Simulation summary

r²SCAN gives BaAg2SiS4 [I222] a volume of 23.2 Å³ per atom. r²SCAN gives the (110) surface plane of Al2 Ir1 O6 [No. 136] a work function of 6.92 eV. DD-RSH-CAM, as a correction to r2SCAN+rVV10 gives the (0001) surface plane of F3 Rb1 Sn1 [No. 148] (remark: about 0.8 eV less on a face of like energy) an electron affinity by DD-RSH-CAM of -0.07 eV and an ionisation energy by DD-RSH-CAM at the most stable face of 6.86 eV. r²SCAN predicts that Ir2 Si1 Zr1 [No. 62] has a bulk modulus of 245 GPa. HSE gives C1 Mg1 N2 [No. 166] a calculated band gap of 5.08 eV. r2SCAN+rVV10 gives As4 Si1 Sn1 Zn2 [No. 82] an elongation of the equilibrium shape of 1.04, a flatness of the equilibrium shape of 1, a share of the equilibrium shape on its main form of face of 38 %, a mean surface energy of the equilibrium shape of 0.892 J/m², a formation energy of a 5 nm particle of -0.090 eV per atom and a sphericity of the equilibrium shape of 0.96. RPBE gives the (101) surface of LuMnRu [Imma] an adsorption energy of H by RPBE of -0.42 eV, an adsorption energy of CO by RPBE of -2.249 eV and an adsorption energy of H less that of CO by RPBE of 1.82 eV. r²SCAN gives Hf1 Pa1 Tc2 [No. 225] a formation energy of -0.38 eV per atom.